Simulation summary

1. BiXeF$_{7}$ (P2$_{1}$/c): r2SCAN+rVV10 volume per atom 16.8 Å³ per atom
2. C$_{30}$H$_{30}$Er$_{2}$N$_{2}$O$_{16}$ (P$\bar{1}$): r2SCAN+rVV10 volume per atom 9.7 Å³ per atom